Calculated properties

[GGA-PBEsol] lone In adatom on stepped Au(111) at the B step (triangular microfacet): energy at the step's foot relative to the terrace = -0.510 eV